Formula; System; Method; Remark; Result
(0001)-oriented wurtzite-phase ZnO, surface-hydroxylated to 5.6 bridging OH groups/nm²; "C atom (in C4H10Al; bonded to 2 H, C and Al; C-C 1.54 Å, C-Al 2.07 Å) of reacted AlEt3 (split into C4H10Al (on O) and C2H5 (on Zn)), coverage 0.92 per nm²"; HSE06 ΔSCF on r2SCAN+rVV10 geometries; "its lab check passed, but had no case like this; the slab has an unscreened polarization field; the slab's own field lowers the top's lines by roughly 0.2 eV against the substrate's; other products may be lower"; core-level C 1s binding energy (from the vacuum level of the adsorbate-free surface, calibrated to one measured line) 287.16 eV
clean CoSi₂(111) with the surface stacking sequence Si/Co/Si; "C atom (bonded to 3 H and O; one of 4 alike) of intact adsorbed Ti(OMe)4, coverage 0.91 per nm²"; RPBE ΔSCF on r2SCAN+rVV10 geometries; its lab check passed, but had no case like this; core-level C 1s binding energy (from the Fermi level, calibrated to one measured line) 286.51 eV
bare (1̄11) surface of monoclinic HfO₂; "C atom (bonded to 2 H and 2 C; one of 2 alike) of intact adsorbed BuSH, coverage 0.76 per nm²"; HSE06 ΔSCF on r2SCAN+rVV10 geometries; its lab check passed, but had no case like this; core-level C 1s binding energy (from the vacuum level of the adsorbate-free surface, calibrated to one measured line) 289.97 eV
pristine Co(0001); "C atom (bonded to H, 2 C and Co; one of 5 alike) of intact adsorbed CoCp(CO)2, coverage 1.19 per nm²"; r2SCAN ΔSCF on r2SCAN+rVV10 geometries; its lab check passed, but had no case like this; core-level C 1s binding energy (from the Fermi level, calibrated to one measured line) 284.41 eV
amorphous SiO2 with 4.1 F per nm²; C atom (bonded to 2 H, N and C) of intact adsorbed BuNH2, coverage 0.69 per nm²; r2SCAN ΔSCF on r2SCAN+rVV10 geometries; "its lab check passed, but had no case like this; one small patch, and a learned potential made the glass; the surface is metastable, as it has a lower form"; core-level C 1s binding energy (from the vacuum level of the adsorbate-free surface, calibrated to one measured line) 292.59 eV
pristine Mo(110); "C atom (bonded to 3 C and Ru; one of 2 alike) of intact adsorbed (2,4-dimethylpentadienyl)(ethylcyclopentadienyl)ruthenium, coverage 0.89 per nm²"; RPBE ΔSCF on r2SCAN+rVV10 geometries; "its lab check passed, but had no case like this; partly dissociated, with a bond stretched by over 18%"; core-level C 1s binding energy (from the Fermi level, calibrated to one measured line) 284.83 eV
InGaZnO₄ (amorphous, 6.9 surface OH per nm²); "C atom (in a molecule with no bond to the surface; bonded to O and W; one of 6 alike) of intact adsorbed W(CO)6, coverage 0.86 per nm²"; r2SCAN ΔSCF on r2SCAN+rVV10 geometries; "its lab check passed, but had no case like this; one small patch, and a learned potential made the glass; the surface is metastable, as it has a lower form"; core-level C 1s binding energy (from the vacuum level of the adsorbate-free surface, calibrated to one measured line) 292.34 eV
Cl/Si₀.₅Ge₀.₅(100)-(2×1) with two Cl per dimer, one on each atom; "C atom (in C8H24HfN4; bonded to 3 H and N; C-N 1.44 Å; one of 6 alike) of reacted Hf(NMe2)4 (turned into C8H24ClHfN4 (with Cl from the slab, on Si)), coverage 0.82 per nm²"; HSE06 ΔSCF on r2SCAN+rVV10 geometries; "its lab check passed, but had no case like this; one random arrangement of the alloy; other products may be lower"; core-level C 1s binding energy (from the vacuum level of the adsorbate-free surface, calibrated to one measured line) 290.71 eV
clean β-Ga₂O₃(010) surface; "C atom (bonded to 3 H and N; 2.3 Å above the adsorbate-free surface's top heavy atom) of intact adsorbed HfCp(NMe2)3, coverage 0.73 per nm²"; r2SCAN ΔSCF on r2SCAN+rVV10 geometries; "its lab check passed, but had no case like this; the surface is metastable, as it has a lower form; partly dissociated, with a bond stretched by over 18%; a bond of the surface opens"; core-level C 1s binding energy (from the vacuum level of the adsorbate-free surface, calibrated to one measured line) 290.50 eV
hexagonal La₂O₃ with a bare (0001) surface; C atom (bonded to O and 2 C, and to O of the surface) of intact adsorbed acetylacetone (enol), coverage 0.83 per nm²; r2SCAN ΔSCF on r2SCAN+rVV10 geometries; "its lab check passed, but had no case like this; at best metastable, as a reacted form is lower; a little less sure, as it converged slowly"; core-level C 1s binding energy (from the vacuum level of the adsorbate-free surface, calibrated to one measured line) 292.28 eV
hydroxylated anatase TiO₂(001) at a terminal OH coverage of 4.7 nm⁻²; "C atom (in C8H20N2Ti; bonded to 2 H, N and C; one of 4 alike) of the adsorbed product of the step O-H* + O-Ti(NEt2)3* → (O)2Ti(NEt2)2* + HNEt2 (earlier: Ti(NEt2)4 binds at O-H and loses NEt2 as HNEt2), coverage 0.78 per nm²"; PBEsol ΔSCF on r2SCAN+rVV10 geometries; "its lab check passed, but had no case like this; the real surface's full reconstruction is left out; the product may have lower forms"; core-level C 1s binding energy (from the vacuum level of the adsorbate-free surface, calibrated to one measured line) 291.01 eV
clean AlN(101̄0) surface; "C atom (in C4H10Ga; bonded to 2 H, C and Ga; one of 2 alike) of reacted GaEt3 (split into C4H10Ga (on Al and N) and C2H5 (on Al)), coverage 1.08 per nm²"; PBEsol ΔSCF on r2SCAN+rVV10 geometries; "its lab check passed, but had no case like this; other products may be lower"; core-level C 1s binding energy (from the vacuum level of the adsorbate-free surface, calibrated to one measured line) 289.44 eV